First-principles data

| Crystal | Space group | System | Method | Remark | ¹⁷⁷Hf isotropic hyperfine parameter a_iso [MHz] | ¹⁷⁷Hf anisotropic hyperfine parameter b (A∥ = a + 2b) [MHz] |
|---|---|---|---|---|---|---|
| monoclinic HfO2 | P21/c | vanadium (V, which isn't a vacancy) on Hf's site, charge -1, spin 1, about C1 symmetry, nucleus: Hf with 7 O at 2.07 to 2.26 Å, 3.39 Å from the atom with the most spin, mean of 2 alike | PBEsol on HSE06 geometries | hardly checked against measurements for such a metal; the isotropic part lacks core polarization | 4.61 | 0.18 |